Computed values

Sc6InN7 in R-3m, no. 166 by PBEsol -> computed gap between the highest occupied and lowest unoccupied levels 0.171 eV
(11-20) Föppl-structure lithium peroxide surface, 4.7 Å film by PBE -> mean nearest-neighbour distance 1.730 Å, extent of the slab's atomic coordinates along the surface normal 3.132 Å, shortest interatomic contact 1.546 Å
ordered Ge0.5Si0.5O2 in Cmmm, no. 65, neutral germanium vacancy, 24-atom cell, from the pure elements by PBE -> energy of formation 10.13 eV
MnP-type nickel monosilicide in Pnma, no. 62, substitutional silver on the nickel site, 1 in 16 by r2SCAN -> DOS within ~0.4 eV of EF 0.279 states/eV per atom
lithium orthothioborate in Pnma, no. 62, substitutional silicon on the boron site, 1 in 4 by PET-OMat-S (machine-learned potential) -> ΔE_sub 0.74 eV
In2GaP3 in Cmc21, no. 36 by PBE -> computed electronic band gap 0.81 eV
indium monotelluride in R3m, no. 160, 2D form, 1 layer by r2SCAN -> direction-averaged hole mass mh (harmonic mean) 3.077 m_e
Zr3TiN4 in P4/mmm, Pb substituting for Zr (site 1 of 2), under +0.75% of biaxial strain in the (001) plane, 1 in 12 by r2SCAN+SOC (remark: doubtful: it includes the strain energy of another functional's geometry) -> ΔE_sub 7.41 eV
ordered In0.8Al0.2As in R3m, no. 160, substitutional cadmium on the indium site (site 2 of 4), 25% Cd by PBE -> lattice parameter along the a axis 4.277 Å, unit cell dimension c 53.36 Å, mean distance between the dopant and its 4 nearest neighbours 2.669 Å, ΔV/V (per-atom volumes) -0.585 %
(100) rutile iridium oxide surface, 6.7 Å film by PBE -> DOS within ~0.2 eV of EF 0.779 states/eV per atom
Sc2O3 in P-3m1, (0001) surface, 11.1 Å film by r2SCAN -> specific surface energy 0.64 J m-2
Hf5TiN6 in P-3m1, no. 164 by PET-OMat-S (machine-learned potential) -> formation enthalpy -1.79 eV/atom
Pd6Si2Ge in P3, no. 143, neutral palladium vacancy (4-fold site), 27-atom cell, from the pure elements by LDA (remark: doubtful: it includes the strain energy of another functional's geometry) -> energy of formation 1.72 eV
titanium orthosilicate in Cmmm, no. 65, neutral silicon antisite on the titanium site, under -2% of biaxial strain in the (001) plane (on the ordered crystal's own axes), 24-atom cell, from the pure elements by PBE -> energy of formation 1.39 eV
(010) ordered In0.25Ga0.25Al0.5N surface in Cm, no. 8, 4.8 Å film by PBE0@PBE -> electron affinity χ 3.54 eV
HfGeO4 in P21/c by PBEsol -> theoretical density 8.047 g/cm3, mean nearest-neighbour distance 1.921 Å, lattice parameter along the a axis 5.504 Å, cell length b 4.633 Å, unit cell dimension c 5.487 Å, ∠(a, c) of the conventional cell 111.6 degrees